Computed values

InGaZnO4 with an amorphous structure, O atom (bonded to 1 In and 2 Ga at 1.88 to 2.20 Å), sample 3, generated by quenching, no defect introduced by r2SCAN with semicore states (remark: such values missed their lab check; a learned potential made the glass) => electric quadrupole coupling constant C_Q of the O-17 nucleus 4.11 MHz